Computed values

Nd3Th4N7 (R3), (10-11) surface; DFT (PBEsol); surface energy: 1.58 J/m2